Simulation summary

Ti₇SiC₈ (space group P3m1, #156) | rSCAN | density of states N(E) averaged over approximately EF ± 0.4 eV 0.432 states/eV per atom
Ni₅Ge₃ (space group C2/c, #15) | TPSS | density of states N(E) averaged over approximately EF ± 0.4 eV 0.532 states/eV per atom
iron carbide (Fe₃C) (space group Pnma, #62), +1.5% biaxial strain in the (100) plane | DFT-r2SCAN | density of states N(E) averaged over approximately EF ± 0.4 eV 0.614 states/eV per atom | spin polarisation near the Fermi level -43.57 % | maximum local spin moment 2.293 Bohr magnetons
HfTaV₄N₆ (space group P3m1, #156), -2.4% biaxial strain in the (10-10) plane, other dimensions held | revPBE | density of states N(E) averaged over approximately EF ± 0.4 eV 0.668 states/eV per atom
Hf2TiN3 (space group C2/m), -3% uniaxial strain along [001] | DFT-PBEsol | density of states N(E) averaged over approximately EF ± 0.4 eV 0.332 states/eV per atom | E_strain 12.86 meV atom⁻¹ | longitudinal stress in uniaxial tension (+) or compression (−) -12.84 GPa
KCo2In9 (space group P6/mmm) | optB86b-vdW | density of states N(E) averaged over approximately EF ± 0.4 eV 0.352 states/eV per atom
hexagonal manganese antimonide, spins ferromagnetic | RPBE | density of states N(E) averaged over approximately EF ± 0.4 eV 0.580 states/eV per atom | spin polarisation near the Fermi level -8.07 % | maximum local spin moment 3.397 Bohr magnetons; vs expt.: MnSb (NiAs type, P63/mmc): ordered moment = 3.3 μB (powder, for Mn, 293 K, magnetic form factor extrapolated to zero scattering vector, neutron diffraction)
Nb₄VSe₈ (space group P6₃/mmc, #194), at 2 GPa | DFT-r2SCAN | density of states N(E) averaged over approximately EF ± 0.4 eV 0.342 states/eV per atom | spin polarisation near the Fermi level 15.47 % | maximum local spin moment 1.842 Bohr magnetons